HSE06 hybrid DFT gives N on P's site next to a vacancy of In in zinc-blende InP in F-43m (charge -2, spin 1/2, about Cs symmetry, nucleus: In with 4 P at 2.55 to 2.58 Å, 2.55 Å from the atom with the most spin) (remark: the isotropic part lacks core polarization) a ¹¹⁵In hyperfine A-tensor eigenvalue with the smallest absolute value of -97.9 MHz, an intermediate-magnitude principal value of the ¹¹⁵In hyperfine tensor of -98.3 MHz and a principal ¹¹⁵In hyperfine coupling constant of largest magnitude of -104 MHz.
HSE06 hybrid DFT gives Zn_{In}-F_{i} in bixbyite In2O3 (charge -1, spin 1/2, on the In site with 6 O at a mean 2.18 Å, about C1 symmetry, nucleus: In with 6 O at 2.11 to 2.24 Å, 3.53 Å from the atom with the most spin) (remark: the isotropic part lacks core polarization) a ¹¹⁵In hyperfine A-tensor eigenvalue with the smallest absolute value of -16.1 MHz, an intermediate-magnitude principal value of the ¹¹⁵In hyperfine tensor of -16.9 MHz and a principal ¹¹⁵In hyperfine coupling constant of largest magnitude of -17.6 MHz.